Compound, System, Theory, H displacement from the ideal lattice site [angstrom]
cubic boron phosphide, "phosphorus-site hydrogen, charge -1, 1 unpaired electron, H relaxed off the site", DFT-r2SCAN, 0.85